Compound & Symmetry & Functional & Lattice constant a [Å] & Density [g/cm³] & Mean distance to the nearest neighbour [Å] \\
\hline
Ti$_7$GaN$_2$ & Fm$\bar{3}$m & DFT-r2SCAN & 8.255 & 5.111 & 2.235 \\